First-principles data

Task: estimate the r²SCAN result for the (101) surface of ScFeC [P42/mmc].
Answer: E_vac − E_F 3.26 eV

Task: estimate the r²SCAN result for the (10-12) surface of Zr3O [P6222].
Answer: E_vac − E_F 3.21 eV

Task: estimate the r²SCAN result for Fe3 Rh4(201̄) [No. 12].
Answer: E_vac − E_F 4.42 eV

Q: What does r²SCAN give for Ga4 Mg7(112̄0) [No. 187]?
A: The E_vac − E_F is 3.78 eV.

Task: estimate the r²SCAN result for H4 Si1 Y3(100) [No. 123].
Answer: E_vac − E_F 2.13 eV

Task: estimate the r²SCAN result for the (012) surface of Mn2Ni [Pnma].
Answer: E_vac − E_F 4.30 eV

Q: What does r²SCAN give for Al1 Li1 Pd2(213) [No. 139]?
A: The E_vac − E_F is 3.94 eV.

Task: estimate the r²SCAN result for In3 Na1(221) [No. 221].
Answer: E_vac − E_F 3.50 eV

Q: What does r²SCAN give for Fe4 Ni1 Pt2(105) [No. 139]?
A: The E_vac − E_F is 4.73 eV.

Q: What does r²SCAN give for Cr1 Si2(001) [No. 139] (treated as non-magnetic)?
A: The E_vac − E_F is 4.53 eV.
In the lab, Cr1 Si2 (P6222) shows a work function of 3.78 eV.

Q: What does r²SCAN give for Cu1 Ru1 Zn2(114) [No. 139]?
A: The E_vac − E_F is 4.69 eV.

Q: What does GGA-PBEsol give for the (010) surface of Ti4O [Cmce]?
A: The E_vac − E_F is 3.73 eV.

Task: estimate the r²SCAN result for In3 Pt1(101) [No. 71].
Answer: E_vac − E_F 3.92 eV

Task: estimate the r²SCAN result for Cd5 Cu1 Pd6(123) [No. 71].
Answer: E_vac − E_F 4.49 eV

Q: What does r²SCAN give for Cu1 Fe3 Pt4(112) [No. 123]?
A: The E_vac − E_F is 5.02 eV.

Task: estimate the r²SCAN result for the (210) surface of ZrNiSi [Pnma] (no spin).
Answer: E_vac − E_F 4.25 eV

Q: What does GGA-PBEsol give for the (101) surface of CrTh2N4 [I4/mmm] (no spin)?
A: The E_vac − E_F is 3.77 eV.

Q: What does GGA-PBEsol give for the (210) surface of Re3Co [Pm-3n] (no spin)?
A: The E_vac − E_F is 5.00 eV.

Q: What does r²SCAN give for As2 Ba1 Bi1(201) [No. 12]?
A: The E_vac − E_F is 3.76 eV.

Task: estimate the r²SCAN result for H1 Mn2 Rh2(110) [No. 64].
Answer: E_vac − E_F 4.17 eV

Task: estimate the r²SCAN result for H5 Mn4 V1(310) [No. 87].
Answer: E_vac − E_F 4.02 eV

Task: estimate the r²SCAN result for Cr1 N1 Ti1(001) [No. 129].
Answer: E_vac − E_F 3.14 eV

Q: What does r²SCAN give for the (010) surface of Cu3MnGa2Se6 [Fdd2]?
A: The E_vac − E_F is 5.50 eV.

Task: estimate the r²SCAN result for N4 Ni1 Ti3(103) [No. 11].
Answer: E_vac − E_F 4.08 eV

Q: What does r²SCAN give for Co2 Ga2 Gd1(105) [No. 139]?
A: The E_vac − E_F is 3.58 eV.

Q: What does r²SCAN give for Heusler Co₂VSi(111)?
A: The E_vac − E_F is 4.84 eV.

Task: estimate the r2SCAN+D4 result for the (100) surface of LiHgBi [Pnma].
Answer: E_vac − E_F 3.86 eV

Q: What does r²SCAN give for N4 Ni1 Th5(131) [No. 63] (treated as non-magnetic)?
A: The E_vac − E_F is 2.57 eV.

Task: estimate the r2SCAN+rVV10 result for the (12-30) surface of InPa2S6 [P-3].
Answer: E_vac − E_F 5.14 eV

Q: What does r²SCAN give for Ba1 Nd1 O6 V2(101) [No. 123]?
A: The E_vac − E_F is 3.06 eV.

Q: What does r²SCAN give for Be1 Co1 W1(211) [No. 74]?
A: The E_vac − E_F is 4.37 eV.

Q: What does r2SCAN+rVV10 give for Sb2 Sn1 Zn2(911) [No. 12]?
A: The E_vac − E_F is 4.92 eV.